Simulation summary

We ran PET-OMat-S (machine-learned potential) on Mn2Nb Laves phase and found that its volume is 13.2 Å³ per atom.
When OsLiSi2O6 in #225 is calculated with MACE-MPA-0 (machine-learned potential), the volume is 11.4 Å³ per atom.